First-principles data

## the (50-51) twin boundary in WC-type TaN
r2SCAN meta-GGA results
remark: not checked against measurements; a lower structure may exist
separation energy: 3.76 J/m2